DFT results

With DFT-LDA, we obtain for a (010)-oriented surface of NaSnF₂Br (P2₁/m, no. 11) (t_film = 8.1 Å) a computed band gap of 3.2 eV.

With WC, we obtain for chalcopyrite CuBSe₂ a computed band gap of 1.7 eV.

Calculations on a (112̄0)-oriented surface of W₂RuNi₂Si₄ (P3m1, no. 156) (t_film = 5.9 Å) with HISS yield a computed band gap of 0.0 eV.

Calculations on V₃SnGe₅ (C2, no. 5) with r2SCAN meta-GGA yield a computed band gap of 0.0 eV.

With SG4, we obtain for a (110)-oriented surface of TaW₂Mo (P4mm, no. 99) (t_film = 6.7 Å) a computed band gap of 0.0 eV.

Calculations on the (001) surface of WCrB (Pnma) (10.6 Å film) with HSE06 hybrid DFT yield a computed band gap of 0.0 eV.

Calculations on a (110)-oriented surface of LaZn₄ (Cmcm, no. 63) (t_film = 15.9 Å) with HISS yield a computed band gap of 0.0 eV.

Calculations on a (100)-oriented surface of Au₆Cu₃Ga₂ (P1̄, no. 2) (t_film = 4.6 Å) with HSE06 hybrid DFT yield a computed band gap of 0.0 eV.

With r2SCAN+D3(BJ), we obtain for a (110)-oriented surface of ordered AlP₀.₅Sb₀.₅ (I4̄2d, no. 122) (t_film = 4.1 Å) a computed band gap of 2.1 eV.

Calculations on the (010) surface of La3NPBi (P21/m) (6.5 Å film) with DFT (PBEsol) yield a computed band gap of 0.0 eV.

With GW (G₀W₀@PBE), we obtain for Be2ZnHgS4 (Pm) a computed band gap of 2.7 eV.

With r2SCAN meta-GGA, we obtain for KCN₅O₂ (Cc, no. 9) a computed band gap of 3.1 eV.